Within SCAN, a neutral Si vacancy (site 5 of 6) in Si11C (space group P-4m2) (48-atom cell, Si-rich) (remark: doubtful: it includes the strain energy of another functional's geometry) is found to have a formation enthalpy of 3.6 eV.
Within r2SCAN+SOC, a neutral Zn_{Ta} center in MoTa₂Zn (space group #123) (supercell size: 32 atoms, reference: pure elements) (remark: doubtful: it includes the strain energy of another functional's geometry) is found to have a formation enthalpy of 1.1 eV.
Within HSE06, a neutral V_{Fe} center (next to 4 Fe, 7 Ni and 1 Pt) in Fe₆Ni₅Pt (space group #65) (supercell size: 36 atoms, reference: pure elements) (remark: doubtful: it includes the strain energy of another functional's geometry) is found to have a formation enthalpy of 1.4 eV.
Within r2SCAN, a neutral V_{In} center (14-fold site) in In₅Rh₂ (space group #12) (Rh-rich limit, 28-atom supercell) is found to have a formation enthalpy of 0.7 eV.